Crystal  System  Theory  Breaking Rh-O bond distance at the TS [Å]  Imaginary frequency of the transition state (magnitude, rigid slab) [cm^-1]  net QTAIM charge on the adsorbate in the transition state [e]  Zero-point energy contribution to the forward activation barrier [eV]
reaction Rh(Me-amd)(CO)2* → Rh(Me-amd)(CO)* + CO* on Rh(111) precovered with 5.1 C2H5 per nm²  1.57 nm² cell, Me-amd: N,N'-dimethylacetamidinate  rev-vdW-DF2  2.51  119  -0.42  -0.04